Computed values

PBE run on (11-20)-oriented LiPt surface (space group P-6m2), 6.9 Å slab finished: electronic density of states near the Fermi level (within about 0.2 eV) = 0.506 states/eV per atom
HSE06 run on (110)-oriented InSb-I surface, 11.7 Å slab finished: E_vac − E_CBM = 3.8 eV [measured: electron affinity 4.59 eV (single crystal, (110) face, photoelectric threshold minus gap)]
PET-MAD-S 1.6 (machine-learned potential) run on HfTi2N3 (space group I4/mmm) finished: E_form = -2.0 eV per atom
PET-OMAD-S (machine-learned potential) run on CuS2 (space group Pa-3), neutral S vacancy, 24-atom cell, S-rich finished: ΔEf = 1.1 eV
PBE run on (001)-oriented HfZr2N3 surface (space group Immm), 4.9 Å slab finished: work function = 3.2 eV
PBE run on NaCl-type HfC, neutral B interstitial, in the hafnium-rich limit, using a cell of 32 atoms finished: ΔEf = 2.7 eV
PBE run on TiNbCoRu (space group Imma) finished: calculated Eg = 0.0 eV
PBEsol run on W2MoSi6 (space group Fmmm) finished: electronic density of states near the Fermi level (within about 0.2 eV) = 0.084 states/eV per atom
r2SCAN+rVV10 run on Ta5NbN6 (space group Pmm2) finished: electronic density of states near the Fermi level (within about 0.4 eV) = 0.050 states/eV per atom
r2SCAN run on Si5C2Ge3 (space group Cm), Ga substitutional on Si (site 3 of 5), 1 in every 15 substituted (remark: doubtful: it includes the strain energy of another functional's geometry) finished: substitution energy E_sub = 0.0 eV
PBE run on AlIn5Se6, freestanding sheet finished: mean nearest-neighbour (NN) spacing = 2.598 Å, distance between the outermost atomic planes = 5.295 Å, a-axis lattice constant = 6.960 Å, average distance between In and its 4 nearest neighbours = 2.707 Å
r2SCAN run on (11-20)-oriented WSiC2 surface (space group P63mc), 4.7 Å slab (remark: doubtful) finished: electronic density of states near the Fermi level (within about 0.2 eV) = 0.290 states/eV per atom
PET-OMat-S+D3(BJ) (machine-learned potential) run on SnZnSe2 (space group R3m) finished: E_form = -0.4 eV per atom
rSCAN run on SnGe3 (space group P63mc), neutral Ge vacancy defect (next to 3 Ge and 1 Sn), calculated in a cell of 32 atoms finished: electronic density of states near the Fermi level (within about 0.4 eV) = 0.218 states/eV per atom
r2SCAN run on Cd3F2Br4 (space group I4/mmm) (remark: doubtful: it includes the strain energy of another functional's geometry) finished: E_form = -1.4 eV per atom
LDA run on 1T-TaS2, freestanding sheet, thickness 1 layer finished: cleavage energy = 0.3 J m⁻²
PET-OMat-S (machine-learned potential) run on NbW3S5Te3 (space group Cm) (remark: doubtful: it includes the strain energy of another functional's geometry) finished: E_form = -0.6 eV per atom
PET-OMat-S+D3(BJ) (machine-learned potential) run on HfZrN2Cl2 (space group C2/m), freestanding sheet, thickness 1 layer finished: cleavage energy = 0.3 J m⁻²
AM05 run on PdPtSi2 (space group P21/m) finished: electronic density of states near the Fermi level (within about 0.4 eV) = 0.245 states/eV per atom
PBEsol run on InAl2GaO6 (space group R3) (remark: doubtful) finished: direction-averaged hole mass mh (harmonic mean) = 1.931 m_0
LDA run on phi-AgIn2 (space group I4/mcm) finished: electronic density of states near the Fermi level (within about 0.4 eV) = 0.404 states/eV per atom
PBEsol run on Al4SbPAs2 (space group Pm), neutral Al vacancy defect (next to 3 As and 1 Sb), calculated in a cell of 32 atoms finished: mean radial displacement of the defect's first coordination shell (positive outward) = -0.317 Å, maximum host-atom displacement = 0.814 Å
PBEsol run on Ga2Al2As3Sb (space group R3m) finished: E_form = -0.3 eV per atom
PBE+D3(BJ) run on Ge2CO2 (space group I-4m2), freestanding sheet, number of layers: 3 (remark: doubtful) finished: direction-averaged hole mass mh (harmonic mean) = 0.547 m_0